bcc Nb(110) / bcc Mo(110) junction, listed from the bottom up, strained by up to 2.4%, close-packed rows parallel by r2SCAN (remark: an idealized interface) → net Bader charge per area of the lower Nb 2.5 e/nm², net Bader charge per area of the upper Mo -2.5 e/nm²